Task: estimate the TPSS result for BaTiN2 [P4/nmm] (remark: doubtful).
Answer: reciprocal of the direction-averaged inverse hole effective mass 0.767 m_e

Task: estimate the r²SCAN+D4 result for orthorhombic K5RbAu4BrCl [Imm2].
Answer: reciprocal of the direction-averaged inverse hole effective mass 0.271 m_e

Q: What does r2SCAN give for monoclinic Al3Ga2Sb2As3 [Cm]?
A: The reciprocal of the direction-averaged inverse hole effective mass is 0.198 m_e, the Γ-point frequency of the computational cell's topmost phonon branch is 354.7 cm-1 and the enthalpy of mixing ΔH_mix from the Cm end members Al5Sb2As3 and Ga5Sb2As3 is -11.64 meV atom⁻¹.

Task: estimate the PBEsol result for monoclinic Si2Se3O [C2].
Answer: reciprocal of the direction-averaged inverse hole effective mass 0.947 m_e, Voigt–Reuss–Hill shear modulus 19.92 GPa, isotropic Young's modulus in the Voigt–Reuss–Hill (VRH) scheme 47.34 GPa, Γ-point frequency of the computational cell's topmost phonon branch 908.8 cm-1, Poisson's ratio (Voigt–Reuss–Hill average) 0.189 and longitudinal acoustic velocity (polycrystalline average) 3.748 km s⁻¹

Q: What does LDA+SOC give for tetragonal Al2TeSe4 [I4/m]?
A: The reciprocal of the direction-averaged inverse hole effective mass is 1.030 m_e.

Task: estimate the r2SCAN result for rhombohedral LiMgP [R-3m].
Answer: reciprocal of the direction-averaged inverse hole effective mass 0.469 m_e

Task: estimate the HSE06 result for LiAgZnGeTe4 [I-4].
Answer: reciprocal of the direction-averaged inverse hole effective mass 0.295 m_e and enthalpy of mixing ΔH_mix from the I-42m end members Li2ZnGeTe4 and Ag2ZnGeTe4 -2.253 meV atom⁻¹

Task: estimate the PBEsol result for monoclinic Cu2InGaO4 [C2/m] (remark: doubtful).
Answer: reciprocal of the direction-averaged inverse hole effective mass 2.827 m_e